First-principles data

r2SCAN+rVV10 shifted to the HSE06 gap gives LiAgPuBr6 (P-31c) an index of refraction at 589 nm for light polarized perpendicular to the c-axis of 2.34 and a refractive index at 589 nm for light polarized along c of 2.51.

r2SCAN+U shifted to the HSE06 gap gives Ca₂CoNb₂O₈ (C2/c) a principal refractive index at 589 nm (24° from a) of 2.13, a refractive index at 589 nm for light polarized along b of 2.16 and a refractive index at 589 nm at 25° to the c axis of 2.20.

r2SCAN+rVV10 shifted to the HSE06 gap gives C₁₂H₁₂F₅NO₄Ti (P1̄) a principal refractive index at 589 nm (6° from a) of 1.63, a refractive index n at 34° from [010] (λ = 589 nm) of 1.79 and a refractive index at 589 nm at 17° to the c axis of 1.84.

r2SCAN+U shifted to the HSE06 gap predicts that Rb₃NaMn₂O₈ (P3̄m1) has an index of refraction at 589 nm for light polarized perpendicular to the c-axis of 2.03 and a refractive index at 589 nm for light polarized along c of 2.14.

r2SCAN+U+rVV10 shifted to the HSE06 gap predicts that Rb₂SrMnI₆ (R3̄) has an index of refraction at 589 nm for light polarized perpendicular to the c-axis of 1.95 and a refractive index at 589 nm for light polarized along c of 1.94.

r2SCAN shifted to the HSE06 gap predicts that Cs4NpF10 (I4/m) has an index of refraction at 589 nm for light polarized perpendicular to the c-axis of 1.46 and a refractive index at 589 nm for light polarized along c of 1.33.

r2SCAN shifted to the HSE06 gap with spin–orbit coupling predicts that TlSrLaBr₆ (P3̄1c) has an index of refraction at 589 nm for light polarized perpendicular to the c-axis of 1.86 and a refractive index at 589 nm for light polarized along c of 1.83.

r2SCAN shifted to the HSE06 gap with spin–orbit coupling predicts that NaTl(BF₄)₂ (P3̄) has an index of refraction at 589 nm for light polarized perpendicular to the c-axis of 1.44 and a refractive index at 589 nm for light polarized along c of 1.45.

r2SCAN+U shifted to the HSE06 gap gives PbFe₃(CO₃)₄ (C2) a principal refractive index at 589 nm (43° from a) of 1.72, a refractive index at 589 nm for light polarized along b of 1.95 and a refractive index at 589 nm at 23° to the c axis of 1.95.

As measured, HgTe (F-43m) has a refractive index of 3.7. r2SCAN+rVV10 shifted to the HSE06 gap gives cinnabar-type HgTe an index of refraction at 589 nm for light polarized perpendicular to the c-axis of 5.24 and a refractive index at 589 nm for light polarized along c of 6.81.

r2SCAN+rVV10 shifted to the HSE06 gap gives C₁₈H₂₆N₂O₁₄S₂ (P1̄) a refractive index n at 18° from [010] (λ = 589 nm) of 1.55, a principal refractive index at 589 nm (17° from a) of 1.80 and a refractive index at 589 nm at 31° to the c axis of 1.87.

r2SCAN+U shifted to the HSE06 gap predicts that SrAcMo₂O₈ (I4̄m2) has an index of refraction at 589 nm for light polarized perpendicular to the c-axis of 1.93 and a refractive index at 589 nm for light polarized along c of 2.05.

r2SCAN+rVV10 shifted to the HSE06 gap gives RaAgTeF (P4/nmm) an index of refraction at 589 nm for light polarized perpendicular to the c-axis of 2.73 and a refractive index at 589 nm for light polarized along c of 2.53.

r2SCAN+rVV10 shifted to the HSE06 gap predicts that C₁₂H₈FN₃ (P1̄) has a refractive index at 589 nm nearly normal to the ac plane of 1.55, a principal refractive index at 589 nm (29° from a) of 2.06 and a refractive index at 589 nm at 36° to the c axis of 2.39.

r2SCAN shifted to the HSE06 gap predicts that Ta₂NbO₆ (P4₂/mnm) has an index of refraction at 589 nm for light polarized perpendicular to the c-axis of 1.45 and a refractive index at 589 nm for light polarized along c of 5.89.

r2SCAN+U shifted to the HSE06 gap predicts that trirutile-type Li₂MoF₆ has an index of refraction at 589 nm for light polarized perpendicular to the c-axis of 1.59 and a refractive index at 589 nm for light polarized along c of 1.63.

r2SCAN shifted to the HSE06 gap gives CaBeSi2O6 (C2/c) a principal refractive index at 589 nm (9° from a) of 1.60, a refractive index at 589 nm for light polarized along b of 1.61 and a n (λ = 589 nm, E nearly ⊥ ab) of 1.63.

r2SCAN shifted to the HSE06 gap gives melilite-type Nd₂Be₂SiO₇ an index of refraction at 589 nm for light polarized perpendicular to the c-axis of 1.85 and a refractive index at 589 nm for light polarized along c of 1.82.

r2SCAN shifted to the HSE06 gap gives MgCuP (P4/nmm) an index of refraction at 589 nm for light polarized perpendicular to the c-axis of 4.35 and a refractive index at 589 nm for light polarized along c of 4.48.

r2SCAN shifted to the HSE06 gap predicts that LaZr9O20 (P1) has a principal refractive index at 589 nm (38° from a) of 2.16, a refractive index at 589 nm at 23° to the c axis of 2.22 and a refractive index n at 43° from [010] (λ = 589 nm) of 2.45.

r2SCAN shifted to the HSE06 gap gives RbYTe₂O₈ (C2/c) a refractive index at 589 nm for light polarized along b of 1.93, a refractive index at 589 nm at 17° to the c axis of 1.93 and a principal refractive index at 589 nm (56° from a) of 1.96.

r2SCAN shifted to the HSE06 gap with spin–orbit coupling predicts that TlPF6 (R-3m) has an index of refraction at 589 nm for light polarized perpendicular to the c-axis of 1.54 and a refractive index at 589 nm for light polarized along c of 1.55.

r2SCAN+rVV10 shifted to the HSE06 gap predicts that K2CeMgSe4 (P2/m) has a n (λ = 589 nm, E nearly ⊥ ab) of 2.37, a refractive index at 589 nm for light polarized along b of 2.74 and a principal refractive index at 589 nm (9° from a) of 2.85.

r2SCAN+rVV10 shifted to the HSE06 gap predicts that C₂H₂₄Co₂N₂₂O₈ (P1̄) has a refractive index n at 23° from [010] (λ = 589 nm) of 1.66, a principal refractive index at 589 nm (23° from a) of 1.88 and a refractive index at 589 nm at 28° to the c axis of 2.08.

r2SCAN+rVV10 shifted to the HSE06 gap gives CeBr₄ (C2/m) a refractive index at 589 nm for light polarized along c of 2.75, a refractive index at 589 nm normal to the bc plane of 3.08 and a refractive index at 589 nm for light polarized along b of 3.52.

r2SCAN+rVV10 shifted to the HSE06 gap gives Cs₈CmO₆ (P1̄) a refractive index n at 21° from [010] (λ = 589 nm) of 2.04, a principal refractive index at 589 nm (44° from a) of 2.05 and a refractive index at 589 nm at 47° to the c axis of 2.17.

r2SCAN+rVV10 shifted to the HSE06 gap predicts that NpO₂Cl (P2₁/m) has a n (λ = 589 nm, E nearly ⊥ ab) of 2.16, a principal refractive index at 589 nm (5° from a) of 2.31 and a refractive index at 589 nm for light polarized along b of 2.39.

r2SCAN+U+rVV10 shifted to the HSE06 gap predicts that NaLiCoCl4 (C2) has a refractive index at 589 nm for light polarized along b of 1.68, a principal refractive index at 589 nm (10° from a) of 1.71 and a refractive index at 589 nm at 28° to the c axis of 1.72.

r2SCAN+U shifted to the HSE06 gap predicts that MgCrF₅ (P2₁2₁2₁) has an a-axis refractive index at 589 nm of 1.50, a refractive index at 589 nm for light polarized along b of 1.51 and a refractive index at 589 nm for light polarized along c of 1.51.

Measurements on SrO (Fm-3m) find a refractive index of 1.87 (at 589.3 nm, 293 K). Measurements on SrO (rock-salt, Fm-3m) find a refractive index of 1.87 (at 589 nm). r2SCAN shifted to the HSE06 gap predicts that SrO (P6₃/mmc) has an index of refraction at 589 nm for light polarized perpendicular to the c-axis of 1.80 and a refractive index at 589 nm for light polarized along c of 1.76.

r2SCAN+U shifted to the HSE06 gap predicts that LiAc3Cr2O9 (C2) has a refractive index at 589 nm at 42° to the c axis of 2.31, a refractive index at 589 nm for light polarized along b of 2.31 and a principal refractive index at 589 nm (43° from a) of 2.57.

r2SCAN shifted to the HSE06 gap predicts that SrBiF5 (Pbcm) has an a-axis refractive index at 589 nm of 1.64, a refractive index at 589 nm for light polarized along b of 1.63 and a refractive index at 589 nm for light polarized along c of 1.67.